Computed values

Crystal	Space group	Case	Method	Remark	Result
rhombohedral YScAsSe	R3m	neutral As monovacancy, 28-atom cell	DFT-LDA	-	D(E) averaged from about 0.4 eV below to about 0.4 eV above E_F 0.536 states/eV per atom
rhombohedral Co3Cu5	R-3m	-	DFT (PBEsol)	-	D(E) averaged from about 0.2 eV below to about 0.2 eV above E_F 0.851 states/eV per atom; spin polarisation near the Fermi level -60.23 %; polycrystalline shear modulus in the Voigt-Reuss-Hill approximation 76.71 GPa; isotropic Young's modulus in the Voigt–Reuss–Hill (VRH) scheme 202.6 GPa; elastic stiffness constant C11 329.4 GPa; elastic stiffness constant C12 144.9 GPa
FeIrPt6	I4/mmm	(100) surface, 5.8 Å film	DFT (r2SCAN)	-	calculated bandgap energy 0.00 eV
monoclinic ordered WSe0.5Te1.5	P2/m	-	rVV10	-	m_e* 0.49 m₀
monoclinic BaZrAs2O8	C2/m	Ge dopant on an As site, 1 in 8	DFT-LDA	doubtful: it includes the strain energy of another functional's geometry	energy of substitution 0.75 eV
tetragonal CaPd2Au4(1 0 1) slab	I4/mmm	12.7 Å film	hybrid DFT (HSE06)	-	calculated bandgap energy 0.00 eV
orthorhombic La2Pt3InGa4	C222	-	hybrid DFT (HSE06)	-	D(E) averaged from about 0.4 eV below to about 0.4 eV above E_F 0.451 states/eV per atom
tetragonal Ti2TaRh3	P4/mmm	neutral Ti antisite on the Rh site (next to 4 Rh and 8 Ti), 24-atom cell	vdW-DF3-opt2	-	D(E) averaged from about 0.4 eV below to about 0.4 eV above E_F 0.922 states/eV per atom
monoclinic AlGaSb2O8	Cm	-	MACE-MPA-0+D3(BJ) (machine-learned potential)	-	atomic volume 12.3 Å^3/atom
Pt3Ti2NiAl9	R3	-	DFT (r2SCAN)	-	atomic volume 16.5 Å^3/atom
rhombohedral MgAl10O16	R3m	-	RS-DDH	-	calculated width of the largest electronic gap close to E_F 8.004 eV; calculated ε(lowest unoccupied) − ε(highest occupied) 8.004 eV
Sc3SeS2	Immm	-	DFT (PBEsol)	-	minimum optical phonon frequency ω_min at the Γ point (imaginary modes negative) 82.84 cm-1
monoclinic In2GaP2As(0 1 0) slab	Cm	8.2 Å film	HSE03	-	calculated lowest direct band-gap energy E_dir 1.806 eV
trigonal MgSc2Pd3(10-10) slab	P-3m1	11.9 Å film	MACE-MPA-0 (machine-learned potential)	-	E_surf 1.22 J/m^2
orthorhombic ordered Ta0.75Nb0.25S2	Imm2	-	rev-vdW-DF2	-	D(E) averaged from about 0.4 eV below to about 0.4 eV above E_F 0.656 states/eV per atom; mixing energy relative to TaS2 and NbS2 in the P63/mmc structure -0.868 meV per atom
orthorhombic Pt3Ge2	Cmcm	As dopant on a Ge site (7-fold site), 1 in 12	MACE-MPA-0 (machine-learned potential)	-	energy of substitution 0.57 eV
Hf3SnSe6Te2	Cm	sheet, 2 layers	rVV10	-	energy of cleavage 0.39 J/m^2
triclinic Ca4Cu	P-1	neutral Ca monovacancy (10-fold site), 30-atom cell, Cu-rich	DFT (PBEsol)	doubtful: a label or description may not fit the structure that was computed	ΔE_f 0.74 eV
orthorhombic Sr2Ga3(1 0 0) slab	Fdd2	10.4 Å film	DFT (r2SCAN)	-	D(E) averaged from about 0.2 eV below to about 0.2 eV above E_F 0.405 states/eV per atom
tetragonal TiPtAu(0 0 1) slab	P4/nmm	8.5 Å film	r2SCAN+rVV10	-	D(E) averaged from about 0.2 eV below to about 0.2 eV above E_F 0.887 states/eV per atom
tetragonal ordered Ba0.5Ca0.5Au	P4/mmm	Zr dopant on a Ca site, 1 in 8	r2SCAN+SOC	-	energy of substitution 0.76 eV
tetragonal YAl6	P4/nbm	Sr dopant on an Y site, 1 in 4	MACE-MPA-0 (machine-learned potential)	-	energy of substitution 0.92 eV
hexagonal Ti6FeGe2	P-62m	neutral Ti monovacancy (13-fold site), 27-atom cell, from the pure elements	DFT (r2SCAN)	-	ΔE_f 2.83 eV
tetragonal Ir3PtGa4(1 1 0) slab	P4/mmm	10.3 Å film	hybrid DFT (HSE06)	doubtful: it includes the strain energy of another functional's geometry	E_surf 1.64 J/m^2